Calculations on Gd16O21 (R3) with DFT-r2SCAN yield a mean atomic volume of 17.1 Å³/atom. With DFT-r2SCAN, we obtain for Sc2InGa (Fm-3m) a mean atomic volume of 20.6 Å³/atom. Calculations on the FeGa(100) surface (P4/mmm) with DFT-r2SCAN yield a work function Φ of 4.05 eV. With DFT-r2SCAN, we obtain for ZrSbAs (P2/m) a mean atomic volume of 24.9 Å³/atom. With DFT-r2SCAN, we obtain for TaMo2N3 (Pmn2_1) (treated as non-magnetic) a mean atomic volume of 10.3 Å³/atom. Calculations on Cu2ZrO5 (I4/mcm) with DFT-r2SCAN yield a mean atomic volume of 10.3 Å³/atom. Calculations on Lu3O4 (P-1) with r2SCAN+rVV10 yield a D_calc of 9.52 g/cm³, a decomposition energy ΔEd (compound minus competing phases) of 45 meV per atom and a cohesion energy of 7.28 eV atom⁻¹. Calculations on Ta2Pt3Te5 (Pnma) (treated as non-magnetic) with r2SCAN+rVV10 yield a mean atomic volume of 24.7 Å³/atom.